We ran r²SCAN+rVV10 on Cu on Mo's site in free-standing monolayer 2H-MoS2 and found that its stable charge state at midgap Fermi level is 0.00 e.

We ran HSE06 on vacancy–substitutional complex V_Se–Hf_W in a freestanding 2H-WSe2 sheet and found that its stable charge state at midgap Fermi level is -1 e, its largest stable q (signed) is 0.00 e and its minimum stable charge state is -2 e.

When W on S's site beside a vacancy of S across the layer in free-standing monolayer 2H-WS2 is calculated with HSE06, the stable charge state at midgap Fermi level is 0.00 e, the largest stable q (signed) is 1 e and the minimum stable charge state is -1 e.

When Li adatom on a freestanding 1T-phase PtSe2 monolayer is calculated with rev-vdW-DF2, the stable charge state at midgap Fermi level is 1 e.

We ran HSE06 on yttrium ad-atom on a single freestanding sheet of 2H-phase MoSe2 (remark: a further charge may be stable) and found that its stable charge state at midgap Fermi level is 1 e, its largest stable q (signed) is 2 e and its minimum stable charge state is 0.00 e.